Ge2 Si1 (P3m1), ε = +1.5% along [11-20], all other strain components zero by GFN1-xTB (tight binding) => strain-induced change in total energy 2.048 meV per atom, axial stress under uniaxial loading (tensile positive) 1.836 GPa
Re1 W1 (Cmmm), -2% isotropic strain within the (100) plane by SevenNet-l3i5 (machine-learned potential) => strain-induced change in total energy 7.195 meV per atom, average of the two in-plane principal stresses (tension taken as positive) -3.441 GPa
Zn2STe (R3m), +0.75% uniaxial strain along [0001] by DFT-r2SCAN => strain-induced change in total energy 0.338 meV per atom, axial stress under uniaxial loading (tensile positive) 0.778 GPa
KAlTe2 (I4/mcm), -2% biaxial strain in the (001) plane by BLYP+D3 => strain-induced change in total energy 4.443 meV per atom, average of the two in-plane principal stresses (tension taken as positive) -1.115 GPa
ordered Ta0.5Nb0.5Al5 (P312), biaxially strained by +2.25% in the (0001) plane, cell otherwise fixed by DFT-PBE => strain-induced change in total energy 10.52 meV per atom, average of the two in-plane principal stresses (tension taken as positive) 4.487 GPa
As1 Ga1 P1 Tl1 (Pmm2), uniaxially strained by -1% along [001] by DFT-PBEsol => strain-induced change in total energy 0.450 meV per atom, axial stress under uniaxial loading (tensile positive) -0.579 GPa
B3NP2 (P3m1), +1.5% uniaxial strain along [11-20], other dimensions held by GFN1-xTB (tight binding) => strain-induced change in total energy 2.670 meV per atom, axial stress under uniaxial loading (tensile positive) 5.586 GPa
Zn4GeSiO8 (I-4), +2.4% shear strain between [001] and [100] by SevenNet-l3i5 (machine-learned potential) => strain-induced change in total energy 1.323 meV per atom, shearing stress (τ) 1.448 GPa